* HoSBr in Pmmn: optB86b-vdW density ρ 5.37 g/cm3, decomposition energy ΔEd (compound minus competing phases) 5 meV/atom; vs expt.: density = 5.28 g/cm³ (FeOCl type, X-ray density)
* Cs7SrPd4I24 in Fmm2: HSEsol density ρ 5.23 g/cm3, decomposition energy ΔEd (compound minus competing phases) 34 meV/atom
* full-Heusler Sr2AuBi: DFT (r2SCAN) density ρ 7.62 g/cm3, decomposition energy ΔEd (compound minus competing phases) 37 meV/atom, cohesive energy 3.30 eV atom⁻¹
* Na2GeOS2 in Cmc21: DFT (r2SCAN) density ρ 2.64 g/cm3, decomposition energy ΔEd (compound minus competing phases) -8 meV/atom, cohesive energy 3.80 eV atom⁻¹
* Ba8Y3BiSb4O24 in Pm-3m: r2SCAN+rVV10 density ρ 6.73 g/cm3, decomposition energy ΔEd (compound minus competing phases) 3 meV/atom, cohesive energy 5.65 eV atom⁻¹
* BaCuTe2 in P4/nmm: r2SCAN+rVV10 density ρ 6.24 g/cm3, decomposition energy ΔEd (compound minus competing phases) 12 meV/atom, cohesive energy 3.92 eV atom⁻¹, D(EF) 0.18 per eV per atom
* CrB-type ScSi in Cmcm: DFT (r2SCAN) density ρ 3.35 g/cm3, cohesive energy 5.22 eV atom⁻¹, D(EF) 0.486 per eV per atom; vs expt.: density = 3.36 g/cm³ (CrB type)
* AcMg6Zn4 in P-6m2: DFT (r2SCAN) density ρ 4.55 g/cm3, decomposition energy ΔEd (compound minus competing phases) -5 meV/atom, cohesive energy 1.97 eV atom⁻¹, D(EF) 0.27 per eV per atom
* Hf2CBi in P63/mmc: DFT (r2SCAN) density ρ 13.23 g/cm3, decomposition energy ΔEd (compound minus competing phases) 28 meV/atom, cohesive energy 6.32 eV atom⁻¹, D(EF) 0.41 per eV per atom
* ordered In0.75Al0.25N in Cm: DFT (r2SCAN) density ρ 6.26 g/cm3, decomposition energy ΔEd (compound minus competing phases) 69 meV/atom, cohesive energy 4.16 eV atom⁻¹
* Tl6SnBr8 in Fm-3m: r2SCAN+rVV10 density ρ 5.78 g/cm3, decomposition energy ΔEd (compound minus competing phases) 54 meV/atom, cohesive energy 2.85 eV atom⁻¹
* Zn16PtSi15O48 in P1: DFT (r2SCAN) density ρ 4.56 g/cm3, decomposition energy ΔEd (compound minus competing phases) 67 meV/atom, cohesive energy 5.28 eV atom⁻¹
* Zr4NiP in P4/nbm: DFT (r2SCAN) density ρ 6.78 g/cm3, decomposition energy ΔEd (compound minus competing phases) 56 meV/atom, cohesive energy 5.86 eV atom⁻¹, D(EF) 1.05 per eV per atom
* CuZn7 in P-6m2: r2SCAN+rVV10 density ρ 8.10 g/cm3, decomposition energy ΔEd (compound minus competing phases) 1 meV/atom, cohesive energy 2.04 eV atom⁻¹, D(EF) 0.16 per eV per atom
* Co4Ir5 in Immm: DFT (r2SCAN) density ρ 17.15 g/cm3, decomposition energy ΔEd (compound minus competing phases) 71 meV/atom, cohesive energy 5.99 eV atom⁻¹, D(EF) 1.04 per eV per atom
* Zn8OsTa7O28 in P1: DFT (r2SCAN) density ρ 7.40 g/cm3, decomposition energy ΔEd (compound minus competing phases) 12 meV/atom, cohesive energy 5.94 eV atom⁻¹
* MoHg8As7P8 in P1: r2SCAN+rVV10 density ρ 7.09 g/cm3, decomposition energy ΔEd (compound minus competing phases) 206 meV/atom, cohesive energy 2.45 eV atom⁻¹
* TiGa4C4 in P-3m1: DFT (r2SCAN) density ρ 5.86 g/cm3, decomposition energy ΔEd (compound minus competing phases) 419 meV/atom, cohesive energy 4.96 eV atom⁻¹, D(EF) 0.14 per eV per atom
* Ag8ZnIn24P16Te16 in Cm, spin-restricted: r2SCAN+rVV10 density ρ 5.49 g/cm3, cohesive energy 3.17 eV atom⁻¹
* 3R-AgInO2: DFT (r2SCAN) density ρ 7.17 g/cm3, decomposition energy ΔEd (compound minus competing phases) -31 meV/atom, cohesive energy 3.98 eV atom⁻¹
* Th4As3Se in Pmmm: r2SCAN+rVV10 density ρ 9.59 g/cm3, decomposition energy ΔEd (compound minus competing phases) 1 meV/atom, cohesive energy 6.31 eV atom⁻¹, D(EF) 0.58 per eV per atom
* Sr8Pd23MoO32 in I-4m2: DFT (r2SCAN) density ρ 7.77 g/cm3, decomposition energy ΔEd (compound minus competing phases) 76 meV/atom, cohesive energy 4.54 eV atom⁻¹, D(EF) 0.12 per eV per atom
* Nb7Ni6 mu phase: DFT (r2SCAN) density ρ 8.94 g/cm3, decomposition energy ΔEd (compound minus competing phases) -6 meV/atom, cohesive energy 5.82 eV atom⁻¹, D(EF) 0.94 per eV per atom
* Y2WO6 in P2/c: DFT (r2SCAN) density ρ 6.79 g/cm3, decomposition energy ΔEd (compound minus competing phases) -52 meV/atom, cohesive energy 7.02 eV atom⁻¹; vs expt.: Y2WO6 (P21/m): density = 6630 kg/m³, or 6.63 g/cm³